Simulation summary

CuAu2Zn8 (space group C2/m), 197Au Mössbauer effect
functional: DFT (r2SCAN)
quadrupole splitting (Au): 1.01 mm/s
field gradient Vzz (Au): 9.05 ×10²¹ V/m²
field gradient's asymmetry (Au): 0.54

NbV2Ir (space group Ama2), 193Ir Mössbauer spectrum
functional: DFT (r2SCAN)
quadrupole splitting (Ir): -0.21 mm/s
field gradient Vzz (Ir): -1.35 ×10²¹ V/m²
field gradient's asymmetry (Ir): 0.03

SrIr2Ga5 (space group Immm), 193Ir Mössbauer effect
functional: DFT (r2SCAN)
quadrupole splitting (Ir): -1.73 mm/s
field gradient Vzz (Ir): -10.4 ×10²¹ V/m²
field gradient's asymmetry (Ir): 0.69

YIrSi (space group P21/c), 193Ir Mössbauer spectrum
functional: DFT (r2SCAN)
quadrupole splitting (Ir): 2.12 mm/s
field gradient Vzz (Ir): 13.0 ×10²¹ V/m²
field gradient's asymmetry (Ir): 0.58

LaAu2 (space group P6/mmm), 197Au Mössbauer effect
functional: DFT (r2SCAN)
quadrupole splitting (Au): 3.77 mm/s
field gradient Vzz (Au): 35.6 ×10²¹ V/m²
field gradient's asymmetry (Au): 0.00

La8CoIrAu2 (space group P2/m), 197Au Mössbauer spectrum
functional: DFT (r2SCAN)
quadrupole splitting (Au): -2.52 mm/s
field gradient Vzz (Au): -23.7 ×10²¹ V/m²
field gradient's asymmetry (Au): 0.03

Y4IrSi3 (space group Pmm2), 193Ir Mössbauer effect
functional: DFT (r2SCAN)
quadrupole splitting (Ir): -4.00 mm/s
field gradient Vzz (Ir): -24.9 ×10²¹ V/m²
field gradient's asymmetry (Ir): 0.50

MnCu4Au (space group Cmmm), 197Au Mössbauer spectrum
functional: DFT (r2SCAN)
quadrupole splitting (Au): 0.30 mm/s
field gradient Vzz (Au): 2.65 ×10²¹ V/m²
field gradient's asymmetry (Au): 0.58

SrRhIrSi2 (space group I-4m2), 193Ir Mössbauer effect
functional: DFT (r2SCAN)
quadrupole splitting (Ir): 0.39 mm/s
field gradient Vzz (Ir): 2.50 ×10²¹ V/m²
field gradient's asymmetry (Ir): 0.00

Sr2PdIrO6 (space group C2/m), 193Ir Mössbauer effect
functional: DFT (r2SCAN)
quadrupole splitting (Ir): -3.06 mm/s
field gradient Vzz (Ir): -19.7 ×10²¹ V/m²
field gradient's asymmetry (Ir): 0.18

Hf4IrCu (space group Cmmm), 193Ir Mössbauer effect
functional: DFT (r2SCAN)
quadrupole splitting (Ir): -1.35 mm/s
field gradient Vzz (Ir): -8.06 ×10²¹ V/m²
field gradient's asymmetry (Ir): 0.73

SrLa2IrO6 (space group P21/c), 193Ir Mössbauer effect
functional: DFT (r2SCAN)
quadrupole splitting (Ir): -5.02 mm/s
field gradient Vzz (Ir): -32.1 ×10²¹ V/m²
field gradient's asymmetry (Ir): 0.28

HfTiAu (space group P4/nmm), 197Au Mössbauer spectrum
functional: DFT (r2SCAN)
quadrupole splitting (Au): -1.99 mm/s
field gradient Vzz (Au): -18.8 ×10²¹ V/m²
field gradient's asymmetry (Au): 0.00

La2Ag3AuAl4 (space group P-4m2), 197Au Mössbauer effect
functional: DFT (r2SCAN)
quadrupole splitting (Au): -1.16 mm/s
field gradient Vzz (Au): -10.9 ×10²¹ V/m²
field gradient's asymmetry (Au): 0.00

Y2Au4Ga5 (space group Fmmm), 197Au Mössbauer effect
functional: DFT (r2SCAN)
quadrupole splitting (Au): -0.91 mm/s
field gradient Vzz (Au): -8.23 ×10²¹ V/m²
field gradient's asymmetry (Au): 0.54

PtAu (space group R-3m), 197Au Mössbauer effect
functional: DFT (r2SCAN)
quadrupole splitting (Au): -0.31 mm/s
field gradient Vzz (Au): -2.97 ×10²¹ V/m²
field gradient's asymmetry (Au): 0.00